When GaPtCoMn(110) in F-43m (d_slab = 4.2 Å) is calculated with PBEsol, the net magnetic moment is 1.2 μB/atom.